First-principles data

Q: What does RPBE give for the Si adatom on Ni/Si-terminated δ-Ni2Si(001) (ideal cut, lowest-energy termination) (remark: the same calculation in r2SCAN missed its lab check on pure metals' adatoms; its lowest form is Ni vacancy plus Si adatom plus Ni adatom; this ideal face wouldn't be stable in equilibrium)?
A: The transition-state energy relative to the unreconstructed defect for migration perpendicular to [010] is 0.65 eV.